First-principles data

DFT (r2SCAN) run on Cr2NiB2 in P4/mbm finished: electrons per atom (filled shells, Cr 3d) = 5.1, band centre from the Fermi level (filled shells, Cr 3d) = -2.55 eV, electrons per atom (filled shells, Ni 3d) = 8.7, band centre from the Fermi level (filled shells, Ni 3d) = -2.58 eV, electrons per atom (filled shells, B 2p) = 2.6, band centre from the Fermi level (filled shells, B 2p) = -4.51 eV
r²SCAN+U run on tetragonal MnNiO₆Te in P4₂nm finished: electrons per atom (filled shells, Te 5p) = 1.2, band centre from the valence band top (filled shells, Te 5p) = -6.21 eV, electrons per atom (filled shells, O 2p) = 5.0, band centre from the valence band top (filled shells, O 2p) = -3.34 eV
DFT (r2SCAN) run on Pt3AuO6 in Cmmm finished: electrons per atom (filled shells, Pt 5d) = 7.8, band centre from the Fermi level (filled shells, Pt 5d) = -4.01 eV, electrons per atom (filled shells, Au 5d) = 9.4, band centre from the Fermi level (filled shells, Au 5d) = -2.87 eV, electrons per atom (filled shells, O 2p) = 4.9, band centre from the Fermi level (filled shells, O 2p) = -5.26 eV
r²SCAN+rVV10 run on orthorhombic Ag₃Se₄V in Pmn2₁ finished: electrons per atom (filled shells, Ag 4d) = 9.8, band centre from the valence band top (filled shells, Ag 4d) = -3.84 eV, electrons per atom (filled shells, V 3d) = 3.7, band centre from the valence band top (filled shells, V 3d) = -2.56 eV, electrons per atom (filled shells, Se 4p) = 4.7, band centre from the valence band top (filled shells, Se 4p) = -3.13 eV